When Mg5PdAl (P4/mmm) is calculated with r2SCAN, the unit cell dimension a is 4.511 Å and the unit cell dimension c is 7.000 Å.